Formula; Symmetry; Case; Functional; Result; experimental value
VFeIrBe; #216; -; r²SCAN; cell volume per atom 11.3 Å³ per atom; -
NaZnP; #187; -; r²SCAN; "optical permittivity ε_opt 7.58; min. optical phonon freq. 115 1/cm; highest zone-centre phonon wavenumber with the longitudinal-optical (LO) correction 393 1/cm; in-phase vibration frequency of Na and its periodic replicas 123 1/cm"; -
PtI₂; #58; -; r²SCAN+D4; mass density 7.31 g cm⁻³; PtI2 (P21/c): density 7.65 g/cm³
YCoAlSi; Cmcm; -; GGA-PBEsol; "mass density 5.04 g cm⁻³; N(E_F) 0.76 per eV per atom"; -
A15 Nb3Pt; Pm-3n; -; r²SCAN; "hyperbolic window width ΔE 0.00 eV; chroma 3; lightness index L* 85; red–green coordinate a* -3; b* component in CIE L*a*b* color space -1; lowest plasma energy ħω_p over all polarisations 2.81 eV"; -
In₃Ta₃O₆(BO₃)₂; #189; -; r²SCAN+rVV10; formation enthalpy -2.46 eV/atom; -
SrVO2N; P4mm; -; r²SCAN; magnetic moment 0.00 μB/atom; -
Zn₅Ga; #65; -; r²SCAN; magnetic moment 0.00 μB/atom; -
Nb6CuGe; Pm-3; -; r²SCAN; cell volume per atom 16.8 Å³ per atom; -
BaMg2Sb2; I4/mmm; carriers: holes; a calculation of masses (PBEsol's bands fitted to HSE06's, with spin-orbit coupling); "assured valence-band Fermi surface complexity factor N_v*K* from HSE06 3; minimum same-k energy spacing between the topmost valence band and the next near the valence band maximum in HSE06 0.26 eV"; -
BaSc₂F₈; #38; -; r²SCAN; magnetic moment 0.00 μB/atom; -
K2LiCaAu; P21/m; -; time-dependent r²SCAN; main peak position of the TDDFT energy-loss function 3.8 eV; -
LiSrIn; #62; wavelength: 300, thickness: 10; PBE, from the optical spectrum; free-carrier plasma energy 1.80 eV; -
CaZn₂P₂; #164; -; HSE; computed direct gap E_g^dir 1.94 eV; -
Zr₃Te₄; #10; -; r²SCAN+D4; magnetic moment 0.00 μB/atom; -
NaTcSiO₆; #216; -; r²SCAN, of the electrons alone, at long wavelengths; "index of refraction 3.021; optical birefringence 0.000"; -
K₃SbTe₄; #217; -; r²SCAN+rVV10; magnetic moment 0.00 μB/atom; -
CsKHfO₃; #9; -; r²SCAN; computed band gap 4.42 eV; -
CaSc₂B₆; #191; -; r²SCAN; "solar absorption efficiency of a flat surface 55 %; plasmonic figure of merit −ε′/ε″ at 800 nm 0.00; reflectance R at λ = 800 nm 24 %; T_vis (daylight, 10 nm thick film) 41 %; reflectivity difference ΔR between polarisations at λ = 800 nm 16 points"; -
Sr₇Tl₆Br₂; #65; -; r²SCAN+rVV10; magnetic moment 0.00 μB/atom; -
Sr₄As₂O; #139; -; GGA-PBEsol; cell volume per atom 26.7 Å³ per atom; -
Ca(IO₃)₂; #4; -; r²SCAN; "optical permittivity ε_opt 3.25; frequency of the softest optical mode at the Brillouin-zone center 53 1/cm; highest zone-centre phonon wavenumber with the longitudinal-optical (LO) correction 858 1/cm; average frequency ω_avg of the polar lattice vibrations 182 1/cm"; -
YMg₃Au₄; #229; wavelength: 633, thickness: 10; GGA-PBE; "lowest plasma energy ħω_p over all polarisations 6.48 eV; reflectance R at λ = 633 nm 85 %; plasmonic figure of merit −ε′/ε″ at 633 nm 2.72; lightness index L* 88; red–green coordinate a* 6; b* component in CIE L*a*b* color space 11"; -
BeHfF₆; #1; -; r²SCAN, of the electrons alone, at long wavelengths; "index of refraction 1.507; optical birefringence 0.031"; -